Calculated properties

At the r²SCAN+rVV10 level, a Si dangling bond back-bonded to three N atoms near the interface of Si3N4 on the polar faces of GaN (1.0 Å into the amorphous Si3N4 from interface 2, the N face, (000-1), of GaN against Si3N4, total charge 0, reaction: Si-H + NH3 → Si-NH2 + H2) (remark: one path at one site in one model; not checked against measurements) shows an energy of the initial state relative to the neutral passivated site alone and NH3 in the gas of -0.13 eV, an energy of the transition state relative to the neutral passivated site alone and NH3 in the gas of 1.89 eV and an energy of the final state relative to the neutral passivated site alone and NH3 in the gas of 0.70 eV.